Simulation summary

Task: estimate the optB88-vdW//rev-vdW-DF2 result for the reaction Hf(NH2)Cl4* → Hf(HCl)(NH)Cl3* on Hf/N-terminated HfN(100) (remark: the same calculation in rev-vdW-DF2 missed its lab check; no saddle was found on the path).
Answer: activation energy along the proposed path, from the adsorbed reactant 1.85 eV

Q: What does optB88-vdW//rev-vdW-DF2 give for the reaction Mo(CH2CHCH2)Cp(CO)2* → Mo(cyclo[CCHCHCHCH])(CH2CHCH2)(CO)2* + H* on Mo(321) precovered with 10.8 NH per nm² (1.67 nm² cell) (remark: the same calculation in rev-vdW-DF2 missed its lab check on clean surfaces' barriers; an adsorbed state may be short-lived; it may split as it lands; the barrier may be far too high, as the top wasn't joined to the reactant; no saddle, as the path falls straight to the products)?
A: The activation energy along the proposed path, from the adsorbed reactant is 0.74 eV.

Q: What does r²SCAN+rVV10//rev-vdW-DF2 give for the reaction Al(CH3)* → Al* + CH3* on Al/Co-terminated CoAl(110) precovered with 7.7 Al(CH3) per nm² (0.91 nm² cell) (remark: the same calculation in rev-vdW-DF2 missed its lab check on clean surfaces' barriers; the energy of spin polarization is rev-vdW-DF2's; no saddle, and the path may rise further; the slab's lower magnetic state isn't used)?
A: The activation energy along the proposed path, from the adsorbed reactant is 2.77 eV and the energy at the proposed path's maximum minus that of the non-interacting adsorbed products is 0.56 eV.

Task: estimate the optB88-vdW//rev-vdW-DF2 result for the reaction SiI* → I* + Si* on Si/Ti-terminated C54-TiSi2(131) (axes a < b < c) (remark: the same calculation in rev-vdW-DF2 missed its lab check; no saddle was found on the path).
Answer: activation energy along the proposed path, from the adsorbed reactant 0.00 eV

Task: estimate the r²SCAN+rVV10//rev-vdW-DF2 result for the reaction Ni(tmeda)Cl2* → Ni(tmeda)Cl* + Cl* on Al/Ni-terminated NiAl(110) precovered with 6.1 Cl per nm² (1.64 nm² cell, tmeda: tetramethylethylenediamine) (remark: the same calculation in rev-vdW-DF2 missed its lab check on clean surfaces' barriers; the barrier may be too high, as the path starts above the reactants' lowest state; the layer rearranges into a higher form than its reference, and a lower one may exist; the search may have missed a lower arrangement of the layer; no saddle was found on the path; may be bound too weakly, as this method favours another spin).
Answer: activation energy along the proposed path, from the adsorbed reactant 0.50 eV and change in peak energy of the proposed reaction pathway from the clean surface, both referenced to the gas phase 0.21 eV

Task: estimate the optB88-vdW//rev-vdW-DF2 result for the reaction Al(CH3CH(CH2)CH3)2(N(CH3)2)* → Al(CH3CH(CH2)CH3)(N(CH3)2)* + CH3CH(CH2)CH3* on Al-terminated D023-ZrAl3(110) (remark: the same calculation in rev-vdW-DF2 missed its lab check; no saddle was found on the path).
Answer: activation energy along the proposed path, from the adsorbed reactant 0.18 eV and E_max of the proposed path vs. gas-phase reactant -1.95 eV

Task: estimate the r²SCAN+rVV10//rev-vdW-DF2 result for Ta(CH₃)(NH₃)Cl₂* → Ta(CH₃)Cl₂* + NH₃* on TaN(101̄1) (ε phase, N-term.) (remark: the same calculation in rev-vdW-DF2 missed its lab check; no saddle was found on the path).
Answer: activation energy along the proposed path, from the adsorbed reactant 0.58 eV

Q: What does r²SCAN+rVV10//rev-vdW-DF2 give for the reaction Al(CH3)3* → Al(CH3)2* + CH3* on Al-terminated Al3Ti(110) precovered with 17.9 Ti per nm² (1.4 nm² cell) (remark: the same calculation in rev-vdW-DF2 missed its lab check on clean surfaces' barriers; the surface itself rearranges; the program warned about an electronic state; an adsorbed state may be short-lived; it may split as it lands; no saddle was found on the path)?
A: The activation energy along the proposed path, from the adsorbed reactant is 0.07 eV.